Relaxed structures from a DFT study of a free-standing 2.05 nm diameter [110] nanowire of Au (Fm-3m); 55 atoms per repeat

They can include metastable forms, forms that only their symmetry keeps from distorting, and reference structures, such as a clean host or a free molecule. Many lattices were held, and may come from another functional.

A wire (55 Au atoms), relaxed in PBEsol:
55
Lattice="2.9184 0 0 0 31.5 0 0 -15.75 27.2798" pbc="T F F"
Au 0 8.318 5.03
Au 1.459 5.939 5.059
Au 1.459 10.698 5.077
Au 0 3.552 5.308
Au 0 13.085 5.336
Au 0 1.711 7.539
Au 0 6.643 7.466
Au 1.459 9.069 7.451
Au 1.459 14.117 7.506
Au 1.459 4.199 7.568
Au 0 11.51 7.552
Au 0 14.97 9.741
Au 1.459 7.454 9.817
Au 0 9.912 9.818
Au 1.459 12.424 9.814
Au 0 0.068 9.86
Au 1.459 2.515 9.85
Au 0 4.999 9.861
Au 1.459 15.778 11.995
Au 1.459 10.762 12.13
Au 0 13.259 12.092
Au 1.459 0.923 12.197
Au 0 3.352 12.188
Au 1.459 5.819 12.186
Au 0 8.285 12.161
Au 0 -1.424 12.338
Au 0 16.533 14.258
Au 0 11.553 14.441
Au 1.459 14.029 14.388
Au 0 1.643 14.535
Au 1.459 4.13 14.517
Au 0 6.617 14.519
Au 1.459 9.088 14.498
Au 1.459 -0.862 14.672
Au 1.459 17.064 16.603
Au 0 14.717 16.719
Au 1.459 2.437 16.827
Au 0 4.95 16.833
Au 0 9.856 16.84
Au 1.459 12.289 16.761
Au 0 -0.096 16.924
Au 1.459 7.413 16.865
Au 1.459 15.524 19.049
Au 0 3.346 19.094
Au 0 13.058 19.064
Au 1.459 0.741 19.153
Au 1.459 5.782 19.203
Au 0 8.209 19.231
Au 1.459 10.63 19.192
Au 0 1.78 21.318
Au 1.459 13.73 21.315
Au 1.459 4.17 21.568
Au 0 6.562 21.628
Au 1.459 8.956 21.639
Au 0 11.341 21.596

A wire (55 Au atoms), relaxed in r2SCAN:
55
Lattice="2.9184 0 0 0 31.5 0 0 -15.75 27.2798" pbc="T F F"
Au 1.459 5.913 4.904
Au 0 8.318 4.867
Au 1.459 10.725 4.909
Au 0 3.495 5.2
Au 0 13.135 5.248
Au 1.459 9.081 7.348
Au 0 6.623 7.375
Au 1.459 14.237 7.419
Au 0 1.605 7.45
Au 1.459 4.143 7.493
Au 0 11.548 7.483
Au 0 15.111 9.679
Au 0 -0.05 9.789
Au 1.459 2.437 9.794
Au 0 4.961 9.813
Au 1.459 7.453 9.757
Au 0 9.944 9.759
Au 1.459 12.505 9.761
Au 1.459 15.925 11.956
Au 0 8.299 12.135
Au 1.459 10.813 12.1
Au 0 13.348 12.07
Au 1.459 0.835 12.168
Au 0 3.295 12.167
Au 1.459 5.799 12.172
Au 0 -1.543 12.32
Au 0 16.677 14.246
Au 0 11.605 14.445
Au 1.459 14.119 14.398
Au 0 1.55 14.545
Au 1.459 4.073 14.535
Au 0 6.597 14.542
Au 1.459 9.104 14.509
Au 1.459 -1.017 14.699
Au 1.459 17.189 16.627
Au 1.459 12.346 16.801
Au 0 14.808 16.773
Au 1.459 2.343 16.872
Au 0 4.905 16.884
Au 1.459 7.402 16.923
Au 0 9.878 16.889
Au 0 -0.251 16.978
Au 0 13.138 19.132
Au 1.459 15.649 19.138
Au 1.459 0.591 19.233
Au 0 3.293 19.153
Au 1.459 5.759 19.298
Au 0 8.217 19.324
Au 1.459 10.669 19.274
Au 0 1.712 21.393
Au 1.459 13.794 21.426
Au 1.459 4.126 21.71
Au 0 11.377 21.736
Au 0 6.549 21.782
Au 1.459 8.967 21.791
